We ran r2SCAN+rVV10 on perovskite-type BaZrO$_3$ in which scandium replaces 1 of the zirconium atoms and fluorine replaces 1 of the oxygen atoms in 8 formula units (most stable of the arrangements considered, mechanically free, symmetry Pm) (remark: not checked against measurements; its symmetry isn't settled) and found that its normalised weight w_O at the valence band edge is 0.99, its fraction of Zr character at the bottom of the conduction band is 0.86 and its fraction of Ba character at the bottom of the conduction band is 0.06.

We ran r2SCAN+rVV10 on anatase TiO$_2$ co-doped with 1 Sc and 1 Sb on Ti sites per 16 formula units (most stable of the arrangements considered, mechanically free, symmetry Pm) (remark: not checked against measurements) and found that its normalised weight w_O at the valence band edge is 0.97 and its fraction of Ti character at the bottom of the conduction band is 0.97.

We ran r2SCAN+rVV10 on perovskite-type CaTiO$_3$ in which neodymium replaces 3 of the calcium atoms and aluminum replaces 3 of the titanium atoms in 8 formula units (P1, one SQS, σ$_{ij}$ = 0) (remark: not checked against measurements; 4f levels left out) and found that its normalised weight w_O at the valence band edge is 0.95 and its fraction of Ti character at the bottom of the conduction band is 0.94.

We ran r2SCAN+rVV10 on a rutile-type TiO$_2$–GeO$_2$ superlattice with (101) interfaces (period: 2 + 2 cation planes, stress: zero, space group: P21/c) (remark: not checked against measurements) and found that its normalised weight w_O at the valence band edge is 1, its fraction of Ti character at the bottom of the conduction band is 0.86 and its fraction of O character at the bottom of the conduction band is 0.10.